## Ni2CoTi (P4/mmm, tetragonal)
r2SCAN results
interband ε2 (3 eV): 27
interband ε2 (5 eV): 7.1

## Ca3PN (Pnma, orthorhombic)
r2SCAN shifted to the HSE06 gap results
refractive index at 589 nm (along a): 2.84
refractive index at 589 nm (along b): 2.82
refractive index at 589 nm (along c): 2.77

## InHgKCl6 (P-31c, trigonal)
r2SCAN+rVV10 results
calculated least direct gap: 3.35 eV
calculated band gap with spin-orbit coupling: 3.31 eV

## ZnNb2Ta (P4/mmm, tetragonal)
r2SCAN results
elastic constant (C11): 219 GPa
elastic constant (C12): 181 GPa
elastic constant (C13): 122 GPa
elastic constant (C33): 239 GPa
elastic constant (C44): 62.9 GPa
elastic constant (C66): 77.7 GPa